First-principles data

Q: What does r2SCAN give for an O atom (bonded to 2 Ga and 1 Zn; 3.35 Å from the defect) at interstitial H (charge -1; as H on metal; nearest metals Zn at 1.7 Å, Zn at 1.7 Å, Zn at 2.8 Å, Zn at 3.1 Å and Ga at 3.2 Å) in a-Ga-Zn-O (cation ratio Ga:Zn = 1:1) (remark: such values missed their lab check; a learned potential made the glass; usually not the lowest form at this charge)?
A: The C_Q(¹⁷O) is 5.09 MHz and the asymmetry parameter η of the electric field gradient tensor is 0.67.